Simulation summary

ωB97M-V//ωB97X-D3(BJ) run on cleavage of the Ti(SH)3–SH bond in gas-phase Ti(SH)4 (remark: not checked against measurements; unsure, as CCSD(T) disagrees) finished: bond strength (BDE, 0 K) = 2.83 eV
r2SCAN+rVV10 run on bare Si(001) slab with the (2×1) reconstruction, band of the antisymmetric Si-H stretch of SiH2 bonded to Ge and Si (mixed with the Si-H stretch of SiH2 bonded to Si; one mode per cell) at the reacting site after the step Si2H6(g) → Si2H5* + H* (at the two atoms of one dimer (bare Si and bare Ge)), cell covering 2.4 square nanometres (remark: the product may have lower forms) finished: vibrational frequency in the harmonic approximation = 2210 cm⁻¹, anharmonic wavenumber estimated from a Morse potential = 2132 cm⁻¹, harmonic band position after H → D exchange = 1595 cm⁻¹
RPBE//rev-vdW-DF2 run on Al(CH3CH(CH2)CH3)(N(CH3)2) adsorbed on Al-terminated γ-TiAl(110) (remark: the same calculation in rev-vdW-DF2 missed its lab check) finished: formation energy referenced to solid Al and gas-phase CH4, NH3 and H2 = 4.33 eV
r2SCAN+rVV10 run on otherwise adsorbate-free Si(001)-(2×1) capped by one monolayer of Ge, reaction PH* → P* + H* (decomposition of an adsorbed fragment; the group's H moves to a surface Ge atom that is bonded to its site) bridging neighbouring atoms of two dimers in one row (Ge and Ge), cell cross-section 2.36 nm² parallel to the surface (remark: not checked against measurements; the surface rearranged as it relaxed) finished: best-site reaction energy to the product, among the sites sampled = -0.89 eV
HSE06 band edges on the r2SCAN+rVV10 line-up run on short-circuited VN(110)/wurtzite AlN(0001)/VN(110) capacitor, film: 8 cation layers, single domain, electrodes: cubic (B1) VN strained to film, interfaces: abrupt (remark: this method missed its lab check; the electrode is strained by up to 7.3%; an electrode reconstructed) finished: electron SBH at the interface on the tail side of the polarization vector = 3.12 eV, electron barrier height for polarization directed toward the interface = 2.61 eV, hole barrier Φh at the interface with negative bound polarization charge = 2.53 eV, hole barrier height for polarization directed toward the interface = 3.05 eV
transition-state theory on rev-vdW-DF2//r2SCAN+rVV10 run on bare Ru(0001), reaction Ru(PhEt)(Et-chd) → Ru(PhEt)* + Et-chd* (Ru(PhEt)(Et-chd) = (1-ethyl-1,4-cyclohexadiene)(ethylbenzene)ruthenium) at a full inhibitor layer of ethanol (bound by EtOH → C2H5O* + ½ H2; 5.7 per nm²), less one molecule per cell,, 1.57 nm² cell, gas at 10 Pa (remark: not checked against measurements; a by-product's leaving isn't counted; from a constrained structure, not a true saddle; the inhibitors move aside, over an unknown barrier; the product can fall back, so it assumes a further step that takes 1 s; the top may be a constrained point on the way into the layer; with estimated vibrations) finished: log10 of net reaction events per site per second at 150 °C, disregarding competing reactions = -26.1, log10 of net reaction events per site per second at 250 °C, disregarding competing reactions = -24.0, log10 of net reaction events per site per second at 350 °C, disregarding competing reactions = -22.5
HISS run on doubly H-occupied O vacancy in a-InGaZnO4 (quench rate 3×10¹² K/s), averaged over sites, EF = CBM, ½O2 and ½H2 references (remark: a learned potential made the glass; not checked against measurements) finished: defect formation energy E^f[X^q] for q = +2 = 3.87 eV, defect formation energy E^f[X^q] for q = 0 = 4.09 eV
optB88-vdW//rev-vdW-DF2 run on dissociation of adsorbed CH3OH into adsorbed CH2OH and H on CH2CHCH2-precovered Mo(110) (2.7 CH2CHCH2 per nm²), 1.12 nm² of surface per periodic cell (remark: not checked against measurements) finished: reaction energy relative to isolated adsorbed species, without coadsorbate interactions = -0.30 eV
r2SCAN+rVV10 run on (001)-(2×1) surface of Ge0.875Sn0.125 strained to germanium (−1.9%), hydrogen-terminated away from the reaction site, reaction Ge2H6(g) → GeH3* + GeH3* (dissociative adsorption) at the two atoms of one dimer (bare Ge and bare Ge), cell cross-section 2.56 nm² parallel to the surface (remark: one random arrangement of the alloy) finished: Ge-Ge distance at the transition state (a bond that the reaction forms, shorter of two) = 2.79 Å, Ge-Ge distance at the transition state (a bond that the reaction forms, longer of two) = 3.41 Å, transition-state interatomic distance of the Ge–Ge bond broken in the reaction = 2.66 Å, lower bound on the imaginary mode frequency at the first-order saddle point = 99 cm⁻¹
r2SCAN+rVV10 run on wurtzite GaN with 8.33% Zn and 8.33% Si on the cation sublattice, (0001) film, 0% epitaxial strain, one Ga40Zn4Si4N48 SQS supercell finished: effective coordination number of nitrogen = 3.8, average bond distance of N to its bonded neighbors = 1.922 Å
r2SCAN ΔSCF on r2SCAN+rVV10 geometries run on clean (110)-oriented NiAl surface, surface Ni atom (bonded to H, 6 Al and 4 Ni, and to 2 B of the adsorbate; level with the adsorbate-free surface's top heavy atom) beside reacted B2H6 (split into B2H5 (on Al and Ni) and H (on Ni)), adsorbed at a surface density of 1.08 × 10¹⁴ per cm² (remark: its lab check passed, but had no case like this; other products may be lower) finished: binding energy of the Ni 2p3/2 photoemission line (zero at the Fermi level, calibrated using one measured line) = 853.28 eV, nickel 2p3/2 core-electron binding energy shift (ΔCEBE) from the same level in the substrate = 0.41 eV, ΔBE_initial(Ni 2p3/2) vs. substrate peak = 0.47 eV, relaxation contribution to the Ni 2p3/2 chemical shift with respect to the substrate peak = -0.06 eV
HISS run on 3C-SiC in F-43m, Ni on Si's site, net spin 0 μB at charge +2 and 1 μB at charge +1 (remark: such values missed their lab check) finished: emission FWHM at 0 K for electron capture in charge state +2 = 0.36 eV